Computed values

We ran HSE06 on Cd4Hg2STe5 [P3m1, No. 156] and found that its calculated direct gap E_g,dir is 0.388 eV. We ran rSCAN on SrAgGa3 [I4mm, No. 107] and found that its D(E) averaged from about 0.2 eV below to about 0.2 eV above E_F is 0.325 states/eV per atom. When La4O [Pm-3m] (-0.8% biaxial strain in the (110) plane) is calculated with WC, the D(E) averaged from about 0.2 eV below to about 0.2 eV above E_F is 1.101 states/eV per atom. We ran PBEsol on C49 zirconium disilicide (ε_[100] = -1.5%, uniaxial) and found that its D(E) averaged from about 0.2 eV below to about 0.2 eV above E_F is 0.219 states/eV per atom, its elastic strain energy is 2.358 meV per atom and its stress along the uniaxial loading direction (positive for tension) is -3.092 GPa. When Mg2Cd2HgSeTe4 [Cm, No. 8] (-2% (010) biaxial strain) is calculated with PBEsol, the mean atomic volume is 31.9 Å3/atom. We ran PBEsol on Pd3Au [Pmm2, No. 25] and found that its calculated VBM–CBM gap is 0.00 eV. When SrYB2O6 [R-3, No. 148] is calculated with PBEsol, the second-order elastic constant C44 is 34.44 GPa, the Poisson's ratio (Voigt–Reuss–Hill average) is 0.338, the isotropic aggregate V_P is 5.975 km/s, the transverse acoustic velocity v_T in polycrystalline form is 2.955 km/s and the θ_D from elastic constants is 418.7 K. When HfNbPd [P4/nmm] is calculated with LDA, the D(E) averaged from about 0.2 eV below to about 0.2 eV above E_F is 0.744 states/eV per atom. We ran rSCAN on Cd3ZnTe2S2 [Pmm2, No. 25] and found that its directionally averaged hole effective mass (harmonic mean) is 0.250 m₀. We ran WC on Al2In2NP3 [Cm, No. 8] (remark: doubtful: it includes the strain energy of another functional's geometry) and found that its energy of mixing ΔE_mix (reference states: In4NP3 and Al4NP3, both in space group Cm) is 46.68 meV per atom. We ran r²SCAN on BaMoN2 [P4/nmm, No. 129] and found that its theoretical density is 6.598 g cm⁻³, its nearest-neighbor distance averaged over all atoms is 2.151 Å, its length of lattice vector a is 4.025 Å, its c lattice constant is 8.119 Å and its average distance from the Mo site to its 5 nearest neighbors is 2.069 Å. We ran LDA on LuCuO2 [P63/mmc] and found that its lowest zone-center optical phonon frequency (negative if imaginary) is 26.57 cm-1. We ran r²SCAN on BaY [P-3m1, No. 164] and found that its calculated VBM–CBM gap is 0.00 eV. We ran r²SCAN on AgCuIn2S2Te2 [C2, No. 5] and found that its theoretical density is 5.501 g cm⁻³, its nearest-neighbor distance averaged over all atoms is 2.479 Å, its length of lattice vector a is 8.401 Å, its cell length b is 12.01 Å, its c lattice constant is 5.999 Å and its angle β between the conventional lattice vectors a and c is 134.1 deg. We ran PBEsol on ScAgSSe [R3m, No. 160] and found that its effective mass of electrons is 0.68 m₀. When La2CuGeAl6 [P4mm] is calculated with HSE06, the D(E) averaged from about 0.2 eV below to about 0.2 eV above E_F is 0.372 states/eV per atom. We ran PBEsol on CaHf2Ir2 [I4/mmm, No. 139] and found that its D(E) averaged from about 0.2 eV below to about 0.2 eV above E_F is 0.640 states/eV per atom, its G_H is 35.63 GPa, its Hill-averaged Young's modulus is 98.07 GPa, its second-order elastic constant C11 is 162.9 GPa, its second-order elastic constant C12 is 119.9 GPa and its second-order elastic constant C13 is 103.6 GPa. We ran PBEsol on TaGe2 [I4/mmm] and found that its D(E) averaged from about 0.2 eV below to about 0.2 eV above E_F is 0.273 states/eV per atom, its average v_F is 7.889 10⁵ m/s, its direction-averaged ω_p is 5.677 eV, its ab-plane unscreened plasma frequency is 6.094 eV, its ω_p ∥ c is 4.734 eV and its ρ × λ (directional average) is 13.61 10⁻¹⁶ Ω m². When PtPd2Al [P4/mmm] (on the lattice of PtPd2In) is calculated with r²SCAN-L, the D(E) averaged from about 0.2 eV below to about 0.2 eV above E_F is 0.854 states/eV per atom and the average v_F is 3.445 10⁵ m/s. We ran r²SCAN on Ga3AsN2 [P3m1, No. 156] and found that its D(E) averaged from about 0.2 eV below to about 0.2 eV above E_F is 0.085 states/eV per atom. We ran GFN1-xTB (tight binding) on platinum(II) sulfide (PtS) [P42/m, No. 84] (ε_[110] = -3%, uniaxial) and found that its elastic strain energy is 2.659 meV per atom and its stress along the uniaxial loading direction (positive for tension) is -1.585 GPa. We ran PET-OMAD-S (machine-learned potential) on GeSi6C7 [R3m] and found that its lowest zone-center optical phonon frequency (negative if imaginary) is 101.7 cm-1, its directionally averaged lattice thermal conductivity κ_L at room temperature is 214.6 W/(m K), its in-plane (⊥ c) lattice thermal conductivity at room temperature is 265.5 W/(m K), its c-axis lattice thermal conductivity at room temperature is 112.8 W/(m K) and its mean phonon thermal conductivity κ_ph at room temperature, excluding phonon-isotope scattering is 274.6 W/(m K). When BaAu2SiTe3Se [P1, No. 1] (ε_[100] = -0.8%, uniaxial) is calculated with HSE06, the lowest zone-center optical phonon frequency (negative if imaginary) is 22.98 cm-1. When Ga2CS [I-42d, No. 122] (-3.6% (100) biaxial strain) is calculated with r²SCAN (remark: without LO-TO splitting), the top zone-centre optical mode is 731 cm-1.